Simulation summary

At the DFT-r2SCAN level, C on Si's site next to Hf on Si's site in β-Si3N4 [P63/m] (charge -2) shows a Bader charge of N (one atom 3.2 Å from the defect's centre) of -2.12 e, a Bader charge of Si (one atom 3.3 Å from the defect's centre) of 3.07 e, a Bader charge of N (one atom 3.4 Å from the defect's centre, the lower in value of 2 sorts there) of -2.30 e, a Bader charge of N (one atom 3.4 Å from the defect's centre, the higher in value of 2 sorts there) of -2.13 e, a Bader charge of Si (mean over 2 atoms 3.5 Å from the defect's centre) of 3.07 e and a Bader charge of N (one atom 3.6 Å from the defect's centre) of -2.19 e.
At the r²SCAN on r²SCAN+rVV10 geometries level, an N atom (in C8H17FeN2; bonded to 2 C and Fe; accepting an H bond from O; one of 2 alike) of the adsorbed product of the step O-H* + Fe(iPr-amd)2 → O-Fe(iPr-amd)* + HiPr-amd (iPr-amd = N,N'-diisopropylacetamidinato) on α-cristobalite SiO2(101) with 4.9 single silanols per nm² (coverage 0.61 per nm²) (remark: the product may have lower forms) shows a Bader charge of N (ground state) of -1.37 e and a range of the initial-state N 1s shifts over the like atoms (highest less lowest) of 0.14 eV.
According to DFT-r2SCAN, the Sn–Mg complex (SnGa–MgGa) in GaN (charge state 0) has a Bader charge of N (one atom 1.2 Å from the defect's centre) of -1.69 e, a Bader charge of N (one atom 2.1 Å from the defect's centre) of -1.73 e, a Bader charge of N (mean over 2 atoms 2.6 Å from the defect's centre) of -1.60 e, a Bader charge of N (mean over 2 atoms 3.2 Å from the defect's centre) of -1.72 e, a Bader charge of N (one atom 3.5 Å from the defect's centre) of -1.61 e and a Bader charge of Ga (one atom 3.5 Å from the defect's centre) of 1.61 e.
At the r²SCAN on r²SCAN+rVV10 geometries level, an N atom (in a molecule with no bond to the surface; bonded to 3 C) of intact adsorbed NEt3 on clean Cu(111) (surface concentration Γ = 1.14 nm⁻²) (remark: a charge-transfer final state, so the main line may lie higher) shows a Bader charge of N (with the core hole, counting its charge) of -1.17 e and an adsorbate's gain of Bader electrons with the core hole (which overstates the charge transfer) of 0.44.
At the DFT-r2SCAN level, Ge on Al's site next to Si on Al's site in wurtzite AlN [P63mc] (charge -2) shows a Bader charge of N (mean over 2 atoms 6.2 Å from the defect's centre) of -2.41 e.
At the DFT-r2SCAN level, Ti on Hf's site next to interstitial N in monoclinic HfO2 [P21/c] (charge +3, atom: N with 3 O at 1.40 to 1.44 Å, 1 Ti at 2.29 Å and 2 Hf at 2.84 to 2.88 Å, part of the defect) shows a Bader charge of N (ground state) of 0.44 e.
At the r²SCAN on r²SCAN+rVV10 geometries level, an N atom (in C3HCoNO4; bonded to H, O and Co, and to Si of the surface) of reacted Co(CO)3(NO) (turned into C3HCoNO4 (with H from the slab, on Si)) on Si(100)-(2×1) slab with one OH at the same end of every dimer in a row and one H at the opposite end (surface concentration Γ = 0.85 nm⁻²) (remark: the surface is metastable, as it has a lower form; other products may be lower) shows a Bader charge of N (ground state) of -0.94 e.
According to r²SCAN on r²SCAN+rVV10 geometries, an N atom (bonded to 2 C and Si) of intact adsorbed SiH3(NEt2) on Ru(0001)-(1×1)-H with H in all fcc hollows (surface concentration Γ = 0.99 nm⁻²) has a Bader charge of N (ground state) of -1.48 e, a Bader charge of N (with the core hole, counting its charge) of -1.31 e and an adsorbate's gain of Bader electrons with the core hole (which overstates the charge transfer) of 0.57.
At the r²SCAN on r²SCAN+rVV10 geometries level, a surface N atom (bonded to H and 3 Ti, and to B of the adsorbate; donating 2 H bonds to N; 0.2 Å above the adsorbate-free surface's top heavy atom) beside intact adsorbed BF3 on (111) surface of TiN with a full NH overlayer where the next nitrogen layer would lie (surface concentration Γ = 1.08 nm⁻²) (remark: an idealized termination) shows a Bader charge of N (ground state) of -1.75 e and a Bader charge of N (with the core hole, counting its charge) of -1.50 e.